Computed values

PET-OMAD-S (machine-learned potential) predicts that Zr4Pt7Ge6 in Im-3m has a longitudinal sound speed in the polycrystalline material of 4.221 km s⁻¹, an aggregate shear-wave velocity V_S of 1.808 km s⁻¹ and a Θ_D (elastic) of 238.8 K.

r2SCAN+SOC gives Pt2GeSi2 in P63/mmc a heat of formation of -0.5 eV per atom.

rSCAN predicts that NaBrF2 in R-3m has a mean atomic volume of 18 Å³/atom.

PBEsol gives SrTeSe2 in P4mm a density of 5.471 g/cm^3, an average nearest-neighbor distance of 2.886 Å, an a-axis lattice constant of 5.292 Å, a c-axis lattice parameter of 4.045 Å and a mean distance between the strontium site and the 8 closest atoms of 3.330 Å.

r2SCAN+D3(BJ) predicts that beta-oxygen has a calculated bandgap energy of 2.3 eV.

r2SCAN+D3(BJ) gives TiSOCl6 in P-1 (biaxially strained by -3% in the (001) plane) a strain energy E_s of 3.226 meV/atom and an average in-plane stress (tensile positive) of -0.635 GPa.

HSE06 gives NpCl3 (neptunium(III) chloride) in P63/m an absorption edge at α = 10 μm⁻¹ of 3.278 eV, a 589 nm reflectivity of 15.70 %, an optical constant n at 589 nm of 2.313, a k at 589 nm of 0.000, an optical constant n at 193 nm of 2.287 and a k at 193 nm of 0.327.

PET-OMAD-S (machine-learned potential) gives K2InScI6 in R3 a bulk modulus B_0 of 13 GPa.